| Crystal | Symmetry | Case | Functional | Remark | Result |
|---|---|---|---|---|---|
| BeCd4SSe4 (11-20) | R3m, #160 | 4.1 Å film | r2SCAN | - | CBM depth below vacuum 3.62 eV |
| Ga2AsSb | Pmn21 | (100) surface, 10.4 Å film | HSE06 | - | surface energy 0.55 J/m2 |
| Hf3S2SeTe3 | R3, #146 | nanosheet, 1 layer | rVV10 | - | density of states within about 0.2 eV of the Fermi energy 0.233 states/eV per atom |
| Mg4ZrZn5 intermetallic | P4/mmm, #123 | (1 1 0) face, 9.1 Å film | WC | doubtful: it includes the strain energy of another functional's geometry | surface energy 1.10 J/m2 |